Calculated properties

We ran GFN1-xTB (tight binding) on Al8P3As5 [Pm] (remark: without LO-TO splitting) and found that its highest-frequency Γ mode without LO–TO splitting is 417 cm-1. We ran PET-OMAD-S (machine-learned potential) on In$_{2}$Sn [Fm-3m] (same cell size and shape as Mg$_{2}$Sn) (remark: without LO-TO splitting) and found that its highest-frequency Γ mode without LO–TO splitting is 147 cm-1. We ran r2SCAN meta-GGA on VMoN$_{2}$ [P-3m1] (remark: without LO-TO splitting) and found that its highest-frequency Γ mode without LO–TO splitting is 624 cm-1. When Sr$_{2}$MnVO$_{6}$ [P4/mmm] is calculated with PET-OMat-S (machine-learned potential) (remark: without LO-TO splitting), the highest-frequency Γ mode without LO–TO splitting is 573 cm-1.